Calculated properties

AlAs2Li3Mo2O14 (P-1) | HSE06 | calculated E_gap: 4.49 eV
Hf2(CN2)N2 (P-3m1) | GW (G₀W₀@r2SCAN) | calculated E_gap: 3.75 eV
Hg2CdTe2Se (Cmc21) | GW (G₀W₀@HSE06) | calculated E_gap: 0.57 eV
KS3TlZr (P21/m) | HSE06 | calculated E_gap: 1.69 eV
MnNiV6 (P4/mmm) | r²SCAN | calculated E_gap: 0.00 eV
Li2BaGeTe3S (Cm) | r2SCAN+rVV10 | calculated E_gap: 0.75 eV
CsNpO6Pb (Imma) | HSE06 | calculated E_gap: 2.27 eV
F8HgRb2 (C2/m) | HSE06 | calculated E_gap: 2.43 eV
ordered Rb0.4Na0.6H (C2/m) | HSE06 | calculated E_gap: 4.18 eV
AgPd2Si4 (R-3m) | r²SCAN | calculated E_gap: 0.00 eV
LaMn4S8 (R-3m) | HSE06 | calculated E_gap: 0.00 eV
elpasolite Cs2F6LaNa (Fm-3m) | r²SCAN | calculated E_gap: 7.63 eV
Al4Cu3Rh (P4/mmm) | r²SCAN | calculated E_gap: 0.00 eV
CsF6HgRb (P3m1) | HSE06 | calculated E_gap: 2.55 eV
ε-tricobalt nitride | HSE06 | calculated E_gap: 0.00 eV
HoMnSi (Pnma) | r²SCAN (remark: 4f levels left out) | calculated E_gap: 0.00 eV
Nd(NH2SO3)3·2H2O (P-1) | HSE06 (remark: 4f levels left out) | calculated E_gap: 7.47 eV
CsSmS2 (P63/mmc) | HSE06 (remark: 4f levels left out) | calculated E_gap: 3.06 eV
Ce3LaRb4Se8 (R-3m) | r2SCAN+rVV10 | calculated E_gap: 0.98 eV
BaNiS3Ti (Cmcm) | r²SCAN | calculated E_gap: 0.00 eV
Pt(NH3)4Cl2·4NH3 (P21/c) | HSE06 | calculated E_gap: 5.48 eV
HfO7Si2Sn (C2) | HSE06 | calculated E_gap: 4.16 eV
C19H12N2O2 (C2221) | r2SCAN+rVV10 | calculated E_gap: 2.89 eV
BiBr8NaPb2 (P2/m) | HSE06 | calculated E_gap: 3.18 eV